Computed values

ThCo2Al10 (space group #63) by r2SCAN meta-GGA => volume 16 Å³ per atom
ordered Zr0.75Ti0.25N (space group #221) by r2SCAN meta-GGA => formation energy -1.9 eV per atom
LiBa3N (space group #12), spin-restricted by r2SCAN meta-GGA => volume 41 Å³ per atom
Sr5Ag2O8 (space group Immm), temperature: 300 by r2SCAN meta-GGA => lattice thermal conductivity in its best direction at 300 K by the Boltzmann equation in r2SCAN 5.35 W/(m K), mean lattice thermal conductivity with one isotope of each element at 300 K by the Boltzmann equation in r2SCAN 3.32 W/(m K), share of the heat-carrying phonons' scattering that is by four-phonon collisions at 300 K by the Boltzmann equation in r2SCAN 17.3 %, free path beyond which half of the heat is carried at 300 K by the Boltzmann equation in r2SCAN 8.3 nm, lattice thermal conductivity along a at 300 K by the Boltzmann equation in r2SCAN 5.35 W/(m K), lattice thermal conductivity along b at 300 K by the Boltzmann equation in r2SCAN 2.76 W/(m K)